DFT results

Crystal & System & Functional & Mean Bader charge of Sr [e] & Mean Bader charge of Zr [e] & Mean Bader charge of O [e] \\
\hline
antipolar orthorhombic (Pbca) ZrO2 with Sr on 3.12% of the cation sites and compensating vacancies on 1.56% of the O sites & clamped to the polar phase's (111) plane at +2% biaxial strain, in its own lowest orientation, one quasi-random Zr31SrO63 cell & r²SCAN+rVV10 & 1.61 & 2.69 & -1.35 \\